DFT results

orthorhombic Ta5Re6Si [Cmmm] | DFT (PBEsol) | density of states within about 0.4 eV of the Fermi energy 0.431 states/eV per atom
InSb-IV [Cmcm], calcium dopant on an indium site (site 2 of 2), 8.33% Ca-doped | r2SCAN meta-GGA (remark: doubtful: it relaxed to a cell whose proportions differ from the given one's by over 8%) | density of states within about 0.4 eV of the Fermi energy 0.371 states/eV per atom